First-principles data

We ran r2SCAN with HSE06 band edges on a Sb substitutional on Sn in hexagonal erbium copper tin sulfide (Er3CuSnS7) (space group P6_3, #173) and found that its 300 K emission peak width (FWHM) for capture of a CBM electron by the +1 charge state is 0.43 eV.
When a Zr substitutional on Y in cubic yttrium gold antimonide (Y3Au3Sb4) (space group I-43d, #220) is calculated with DD-RSH-CAM (remark: further charges may be stable), the transition level ε(+/0) measured from the VBM is 0.77 eV and the transition level ε(+/0) measured down from the CBM is 0.00 eV.
We ran r2SCAN on Zn on Si's site next to interstitial H in diamond cubic Si (space group Fd-3m) and found that its transition level ε(0/-) measured from the VBM is 0.13 eV.
We ran r2SCAN+rVV10 with HSE06 band edges on Li on Mg's site in CaMg2Bi2 (space group P-3m1) and found that its transition level ε(0/-) measured from the VBM is 0.01 eV and its transition level ε(0/-) measured down from the CBM is 1.10 eV.